First-principles data

- Hg2NiTeO6 (space group R-3), neutral Hg vacancy, 40-atom supercell: r2SCAN (remark: not the ground state) average outward displacement of the defect's nearest neighbors 0.032 Å, maximum host-atom displacement 0.089 Å
- Cd3Hg2Se2Te3 (space group Cm), neutral Cd vacancy (next to 1 Se and 3 Te), 30-atom supercell: r2SCAN average outward displacement of the defect's nearest neighbors -0.240 Å, maximum host-atom displacement 0.265 Å
- Zn4SSe3 (space group P3m1), neutral Se vacancy (site 3 of 3), 32-atom cell: HSE06 average outward displacement of the defect's nearest neighbors -0.160 Å, maximum host-atom displacement 0.773 Å
- Cd3Hg3SeTe5 (space group P1), neutral Cd vacancy (site 3 of 3), 24-atom supercell: r2SCAN average outward displacement of the defect's nearest neighbors -0.245 Å, maximum host-atom displacement 0.331 Å
- YFeC (space group P42/mmc), neutral C vacancy, 24-atom supercell: r2SCAN average outward displacement of the defect's nearest neighbors -0.071 Å, maximum host-atom displacement 0.071 Å
- Ba3Sc2WO9 (space group P-3m1), neutral Ba vacancy (site 1 of 2), 30-atom cell: r2SCAN average outward displacement of the defect's nearest neighbors 0.032 Å, maximum host-atom displacement 0.080 Å
- lenaite (silver iron sulfide), neutral S-on-Ag antisite, 40-atom supercell: r2SCAN average outward displacement of the defect's nearest neighbors 0.144 Å, maximum host-atom displacement 0.658 Å
- BaSr2Ca4 (space group P3m1), neutral Sr-on-Ba antisite, 28-atom supercell: r2SCAN (remark: doubtful: the cell, or its vacuum, may be too small for this result) average outward displacement of the defect's nearest neighbors -0.017 Å
- ordered In0.25Al0.75N (space group Amm2), neutral Al vacancy (site 2 of 2), 32-atom supercell: r2SCAN average outward displacement of the defect's nearest neighbors 0.332 Å, maximum host-atom displacement 0.348 Å
- Ge10Si5C (space group Pm), neutral Si-on-C antisite, 64-atom cell: r2SCAN average outward displacement of the defect's nearest neighbors 0.324 Å, maximum host-atom displacement 0.360 Å
- Ag4Cu (space group C2/m), neutral Ag vacancy, 30-atom supercell: r2SCAN average outward displacement of the defect's nearest neighbors -0.037 Å, maximum host-atom displacement 0.154 Å
- Mn2Fe3PtNi2 (space group Pm), neutral Fe-on-Pt antisite, 32-atom supercell: r2SCAN average outward displacement of the defect's nearest neighbors -0.025 Å, maximum host-atom displacement 0.079 Å
- potassium indium tungstate (space group P-3m1), neutral O vacancy (1-fold site), 36-atom supercell: r2SCAN average outward displacement of the defect's nearest neighbors 0.319 Å, maximum host-atom displacement 0.319 Å
- Ba3Tm2O5Cl2 (space group I4/mmm), neutral Ba vacancy (12-fold site), 24-atom supercell: PBEsol average outward displacement of the defect's nearest neighbors 0.066 Å, maximum host-atom displacement 0.100 Å
- Cd4SSeTe2 (space group Amm2), neutral Cd-on-Te antisite, 32-atom supercell: r2SCAN average outward displacement of the defect's nearest neighbors -0.030 Å, maximum host-atom displacement 0.819 Å
- CsCdZn3As3 (space group Pmm2), neutral As vacancy (next to 2 Cd and 2 Zn), 32-atom supercell: r2SCAN average outward displacement of the defect's nearest neighbors -0.204 Å, maximum host-atom displacement 0.623 Å
- PbFe2P4O14 (space group P-1), neutral Pb-on-Fe antisite (site 2 of 2), 42-atom cell: HSE06 (remark: not the ground state) average outward displacement of the defect's nearest neighbors 0.260 Å, maximum host-atom displacement 0.309 Å
- Ca2BiSbO6 (space group R3), neutral Ca-on-Sb antisite, 40-atom supercell: r2SCAN average outward displacement of the defect's nearest neighbors 0.262 Å, maximum host-atom displacement 0.364 Å
- NiCu2 (space group P-3m1), neutral Cu-on-Ni antisite, 27-atom supercell: r2SCAN average outward displacement of the defect's nearest neighbors 0.012 Å, maximum host-atom displacement 0.019 Å
- LaMnSi (space group P4/nmm), neutral La-on-Mn antisite, 24-atom cell: PBEsol average outward displacement of the defect's nearest neighbors 0.408 Å, maximum host-atom displacement 0.412 Å
- Ti3MoC4 (space group R-3m), neutral Ti-on-Mo antisite, 32-atom supercell: r2SCAN average outward displacement of the defect's nearest neighbors -0.009 Å, maximum host-atom displacement 0.011 Å
- quaternary Heusler TiFeCoSn, neutral Ti-on-Fe antisite, 32-atom supercell: PBEsol (remark: doubtful) average outward displacement of the defect's nearest neighbors 0.074 Å, maximum host-atom displacement 0.080 Å
- La2Rh3PtP4 (space group C222), neutral Pt-on-Rh antisite (4-fold site), 30-atom supercell: r2SCAN average outward displacement of the defect's nearest neighbors 0.015 Å, maximum host-atom displacement 0.229 Å
- Zr3Ti4NiSi8 (space group Pm), neutral Ti vacancy (7-fold site), 32-atom supercell: r2SCAN average outward displacement of the defect's nearest neighbors -0.011 Å, maximum host-atom displacement 0.077 Å